Computed values

When Y5LaP2As4 in C2/m is calculated with PET-OMat-S (machine-learned potential), the shear modulus (Hill average) is 47.55 GPa, the Young's modulus (Hill average) is 117.5 GPa, the highest zone-centre vibration of the computed cell is 260.1 cm⁻¹, the energy of mixing from La3PAs2 and Y3PAs2 in the Immm structure is 9.814 meV/atom, the Poisson's ratio (Hill average) is 0.236 and the longitudinal speed of sound in a polycrystal is 5.116 km/s.

When PtGaAl4 in I41/amd is calculated with PET-OMat-S (machine-learned potential), the shear modulus (Hill average) is 50.96 GPa, the Young's modulus (Hill average) is 128.3 GPa, the elastic constant C11 is 137.9 GPa, the elastic constant C12 is 61.44 GPa, the elastic constant C13 is 63.94 GPa and the elastic constant C33 is 145.1 GPa.

We ran MACE-MPA-0 (machine-learned potential) on GaInAu3Sb in P2_1/m and found that its shear modulus (Hill average) is 13.47 GPa, its Young's modulus (Hill average) is 37.99 GPa, its Poisson's ratio (Hill average) is 0.410, its longitudinal speed of sound in a polycrystal is 2.753 km/s, its transverse speed of sound in a polycrystal is 1.076 km/s and its elastic Debye temperature is 130.9 K.

We ran PET-OMat-S (machine-learned potential) on AlCoRu in Cmcm and found that its shear modulus (Hill average) is 60.38 GPa, its Young's modulus (Hill average) is 163.1 GPa, its Poisson's ratio (Hill average) is 0.351, its longitudinal speed of sound in a polycrystal is 5.748 km/s, its transverse speed of sound in a polycrystal is 2.756 km/s and its elastic Debye temperature is 392.2 K.

When In4Al2N5As in Cm is calculated with MACE-MPA-0 (machine-learned potential), the shear modulus (Hill average) is 50.76 GPa, the Young's modulus (Hill average) is 133.4 GPa, the highest zone-centre vibration of the computed cell is 648.0 cm⁻¹, the energy of mixing from In6N5As and Al6N5As in the P31m structure is 18.84 meV/atom, the Poisson's ratio (Hill average) is 0.314 and the Vickers hardness (empirical estimate) is 7.665 GPa.

We ran PET-OMAD-S (machine-learned potential) on SnGeCSi5 in P222 and found that its shear modulus (Hill average) is 40.84 GPa, its Young's modulus (Hill average) is 106.8 GPa, its highest zone-centre vibration of the computed cell is 571.1 cm⁻¹, its Poisson's ratio (Hill average) is 0.308, its Vickers hardness (empirical estimate) is 6.167 GPa and its longitudinal speed of sound in a polycrystal is 6.227 km/s.

We ran r²SCAN+D3(BJ) on NaK3H4 in Pm-3m and found that its shear modulus (Hill average) is 13.25 GPa, its Young's modulus (Hill average) is 31.64 GPa, its Poisson's ratio (Hill average) is 0.194, its longitudinal speed of sound in a polycrystal is 4.820 km/s, its transverse speed of sound in a polycrystal is 2.970 km/s and its elastic Debye temperature is 359.8 K.

We ran PET-OMAD-S (machine-learned potential) on SnPt2SrAs in P2_1/m and found that its shear modulus (Hill average) is 14.41 GPa, its Young's modulus (Hill average) is 41.19 GPa, its Poisson's ratio (Hill average) is 0.429, its longitudinal speed of sound in a polycrystal is 3.311 km/s, its transverse speed of sound in a polycrystal is 1.165 km/s and its elastic Debye temperature is 142.9 K.

We ran PET-MAD-S 1.6 (machine-learned potential) on Cu5Pd2Rh in I4/mmm and found that its shear modulus (Hill average) is 46.66 GPa, its Young's modulus (Hill average) is 127.5 GPa, its elastic constant C11 is 220.3 GPa, its elastic constant C12 is 104.9 GPa, its elastic constant C13 is 153.9 GPa and its elastic constant C33 is 168.8 GPa.

We ran PET-OMAD-S (machine-learned potential) on RhMg2 in Cmcm and found that its shear modulus (Hill average) is 40.21 GPa, its Young's modulus (Hill average) is 104.3 GPa, its Poisson's ratio (Hill average) is 0.297, its longitudinal speed of sound in a polycrystal is 5.189 km/s, its transverse speed of sound in a polycrystal is 2.787 km/s and its elastic Debye temperature is 366.1 K.

We ran PBEsol on AgNa2Cl3 in Immm and found that its shear modulus (Hill average) is 12.84 GPa, its Young's modulus (Hill average) is 34.21 GPa, its Poisson's ratio (Hill average) is 0.332, its longitudinal speed of sound in a polycrystal is 3.878 km/s and its transverse speed of sound in a polycrystal is 1.946 km/s.

When BaHBrCl in Pm is calculated with r²SCAN, the shear modulus (Hill average) is 9.10 GPa, the Young's modulus (Hill average) is 24.75 GPa, the energy of mixing from BaHBr2 and BaHCl2 in the P2/m structure is 11.71 meV/atom, the Poisson's ratio (Hill average) is 0.360, the longitudinal speed of sound in a polycrystal is 3.273 km/s and the transverse speed of sound in a polycrystal is 1.530 km/s.